{"compound": "Ir(111) slab with a p(2×2) array of O adatoms in threefold fcc positions (¼ monolayer)", "system": "surface O atom (bonded to 2 Ir, and to Ru of the adsorbate; 0.4 Å above the adsorbate-free surface's top heavy atom) beside the adsorbed product of the step Ru(EtCp)2 → Ru(EtCp)* + EtCp*, at a coverage of 0.98/nm²", "method": "r2SCAN+rVV10", "remark": "the product may have lower forms", "length of the shortest oxygen–iridium bond [Å]": 2.05, "longest O–Ir bond [Å]": 2.11, "distance from surface O to the bonded Ru atom of the adsorbate [Å]": 2.01}